{"formula": "orthorhombic Mg2LaYPd2Si4", "sg": "#21", "xc": "r2SCAN", "formation enthalpy [eV/atom]": -0.78}
{"formula": "trigonal TaTiSi2C4", "sg": "#156", "xc": "PBEsol", "formation enthalpy [eV/atom]": -0.07}
{"formula": "BaMg2Sb2", "sg": "I4/mmm", "xc": "PET-MAD-S 1.6 (machine-learned potential)", "formation enthalpy [eV/atom]": -0.96}
{"formula": "orthorhombic Ba4Mg2AgAuSn4", "sg": "#44", "xc": "PBEsol", "remark": "doubtful: it relaxed to a cell whose proportions differ from the given one's by over 8%", "formation enthalpy [eV/atom]": -0.57}
{"formula": "In3Ga", "sg": "Pm-3m", "xc": "HSE06", "remark": "doubtful: it includes the strain energy of another functional's geometry", "formation enthalpy [eV/atom]": 0.05}
{"formula": "orthorhombic Lu2AlSi2", "sg": "#71", "xc": "r2SCAN", "formation enthalpy [eV/atom]": -0.74}
{"formula": "monoclinic KVBr6", "sg": "#12", "xc": "r2SCAN+rVV10", "remark": "doubtful: it includes the strain energy of another functional's geometry", "formation enthalpy [eV/atom]": -1.24}
{"formula": "rhombohedral CdPbF6", "sg": "#148", "xc": "r2SCAN", "remark": "doubtful: two programs disagree under PBEsol", "formation enthalpy [eV/atom]": -2.25}
{"formula": "orthorhombic LaInS2", "sg": "#51", "xc": "PBEsol", "formation enthalpy [eV/atom]": -1.11}
{"formula": "orthorhombic SrMgGe", "sg": "#62", "xc": "PET-OMAD-S (machine-learned potential)", "formation enthalpy [eV/atom]": -0.57}
{"formula": "orthorhombic HfVC", "sg": "#31", "xc": "HSE06", "formation enthalpy [eV/atom]": -0.56}
{"formula": "Lu4Si3GeO14", "sg": "Pm", "xc": "LDA", "remark": "doubtful: it includes the strain energy of another functional's geometry", "formation enthalpy [eV/atom]": -3.31}
{"formula": "MoRu2IrAl2", "sg": "I4mm", "xc": "PBEsol", "formation enthalpy [eV/atom]": -0.55}
{"formula": "cubic MgZrPtAg", "sg": "#216", "xc": "HSE06", "formation enthalpy [eV/atom]": -0.63}
{"formula": "cubic CaRhCu4", "sg": "#216", "xc": "MS2", "remark": "doubtful: it includes the strain energy of another functional's geometry", "formation enthalpy [eV/atom]": -0.03}
{"formula": "orthorhombic InGa4Sb5", "sg": "#44", "xc": "PET-OMAD-S (machine-learned potential)", "formation enthalpy [eV/atom]": -0.11}